Computed values

monoclinic Ag1 Mg1 O6 Se2 (C2/m, #12), -1.2% uniaxial strain along [100] by optB86b-vdW → density of states within about 0.2 eV of the Fermi energy 0.255 states/eV per atom
orthorhombic Au1 La1 S2 (Pnnm, #58) by SevenNet-l3i5 (machine-learned potential) → lowest zone-center optical phonon frequency (negative if imaginary) 10.16 1/cm
tetragonal Mg6 O7 Zn1 (I4/mmm, #139), +0.8% biaxial strain in the (110) plane by vdW-DF-cx → computed minimum vertical band gap 3.765 eV
MgHgZn2Se4 (P3m1) by PBEsol → volume per atom 24.8 A^3/atom
MoSi2-type Ti2Pd (I4/mmm) by r2SCAN → a-axis length 3.104 angstrom, unit-cell parameter c 9.921 angstrom, mass per unit volume 7.026 g/cm^3, ⟨d$_{NN}$⟩ 2.732 angstrom, shortest Pd–X distance (X in the first shell) 2.732 angstrom, d$_{max}$ from Pd to its first coordination shell 2.732 angstrom; vs experiment: a = 3.09, c = 10.04 Å (C11b)
monoclinic Cu$_{2}$GeS$_{3}$ (Cc, #9), +0.75% biaxial strain in the (001) plane by r2SCAN (remark: without LO-TO splitting) → highest phonon wavenumber at q = 0 (without LO–TO splitting) 391 1/cm
BaScGa (P4/nmm) by HSE06 → volume per atom 31.3 A^3/atom
RbCd2BO3Cl2 (R32) by SevenNet-l3i5 (machine-learned potential) → volume per atom 26.9 A^3/atom
RbNaO6 (C2/m) by r2SCAN → formation enthalpy -0.53 eV per atom
Bi6O8S (R-3) by LDA → average electron effective mass 0.38 m_0
L12 Fe3Pt (Pm-3m), -3% biaxial strain in the (111) plane by PBEsol (remark: without LO-TO splitting) → highest phonon wavenumber at q = 0 (without LO–TO splitting) 316 1/cm
tetragonal Cl4 Cs2 F2 Ge1 (I4/mmm, #139) by TASK (remark: doubtful) → hole conductivity effective mass (directional harmonic mean) 1.861 m_0